Calculations on an In atom (bonded to 5 O; 3.07 Å from the defect) at an O vacancy holding one H (charge +1; as H on metal; the missing O was bonded to 1 In and 3 Zn; nearest metals Zn at 1.7 Å, Zn at 2.0 Å, Zn at 2.3 Å, In at 2.8 Å and In at 3.1 Å) in a-In-Zn-O (cation ratio In:Zn = 1:2) with r2SCAN (remark: not checked against measurements; a learned potential made the glass; includes a lasting rearrangement of the glass; without the cell's charged background, about 0.2 eV higher per unit of positive charge; with the core hole its sign may differ) yield an initial-state ΔBE(In 1s) vs. the In mean in the defect-free film of 0.22 eV and an initial-state contribution to the In 1s binding energy shift, referenced to the same atom with no defect present of 0.06 eV. With HISS, we obtain for an In self-interstitial in indium phosphide (total magnetization (μB): 0 for q = +3, 1 for q = +2) a ΔQ in the one-dimensional configuration coordinate diagram (+3/+2) of 1.45 amu^½ Å and a maximum displacement of any atom between the q = +3 and q = +2 geometries of 0.06 angstrom. With HSE06, we obtain for the complex formed by a B dopant on a Mg site and a N dopant on an O site in magnesium oxide (charge +1, spin 1/2, about Cs symmetry, nucleus: N with 1 B at 1.44 Å and 5 Mg at 2.23 to 2.50 Å, part of the defect and with the most spin) (remark: this charge is never the stable one) a ¹⁴N Fermi contact hyperfine constant of 19.2 MHz, an axial part b of the ¹⁴N hyperfine interaction (A∥ = a<sub>iso</sub> + 2b) of 36.4 MHz, a ¹⁴N nuclear quadrupole coupling constant of 5.37 MHz, an electric field gradient asymmetry parameter of 0.29, a net spin within the atom's Voronoi cell of 0.756 electrons and an atomic s spin population ρ<sub>s</sub> (PAW sphere) of 0.017 electrons. With G0W0 from r2SCAN + r2SCAN relaxation energies, we obtain for a Ta dopant on an In site in Al<sub>3</sub>InP<sub>4</sub> [P-43m] (atomically ordered alloy) (remark: spin-orbit coupling matters here, and is left out; less sure for a partly filled d or f shell; the host's gap may be too narrow; not converged with the cell's size; not checked against measurements) a (+/2+) thermodynamic transition level above the valence band edge of 0.90 eV.